non-crystalline SiC hydrogenated to 42 at.% H (cell formula Si40C44H60), reaction Si-C + HBr → Si-Br + H-C of one molecule with one Si-C bond, at a single 1.88 Å bond chosen to give a low transition state, with the attacked Si bonded to 3 C and 1 Si and the departing C bonded to 2 H and 2 Si at 111°, 111° and 112° to the bond by rev-vdW-DF2 on r2SCAN+rVV10 geometries (remark: the same calculation in r2SCAN+rVV10 missed its lab check on reaction energies; the glass is a bond-switching model) → Δ_rE relative to the infinitely separated molecule and glass, negative if exoergic -0.65 eV
bare Pt(111), intact adsorbed SiMe2(NMe2)2, coverage 0.94 per nm² by r2SCAN on r2SCAN+rVV10 geometries → work function of the adsorbate-covered surface 3.54 eV